ScBN2 in P3m1 / GW (G0W0 from PBE) / calculated band-gap energy 2.9 eV
CrGeTe3, sheet / HSE03 / calculated band-gap energy 0.9 eV
MoS2, ultrathin sheet / DFT-HSE06 / calculated band-gap energy 2.4 eV
B1 NaCl / HSE06@PBE / calculated band-gap energy 6.2 eV; vs expt.: band gap 8.5 eV (rock-salt, approximate)
ZrMoTi2Si4 in Pmm2 / DFT-PBE / calculated band-gap energy 0.0 eV
La2FeZrS6 in Fm-3m, on the lattice of La2FeTiS6 / MS2 / calculated band-gap energy 0.6 eV
Ga2Te2ClI, sheet / rSCAN / calculated band-gap energy 2.0 eV
ScInN2 in P3m1, biaxially strained by +0.75% in the (0001) plane / DFT-r2SCAN / calculated band-gap energy 1.8 eV
GaAlN2 in P3m1, biaxially strained by +2% in the (0001) plane / GW (G0W0 from PBE) / calculated band-gap energy 4.0 eV
cristobalite-like BPO4, +0.5% uniaxial strain parallel to [100] / GW (G0W0 from PBEsol) / calculated band-gap energy 10.6 eV
MoSeTe in P-3m1 / GW (G0W0 from LDA) (remark: doubtful) / calculated band-gap energy 0.6 eV
V2Te3S, sheet / PW91 / calculated band-gap energy 0.0 eV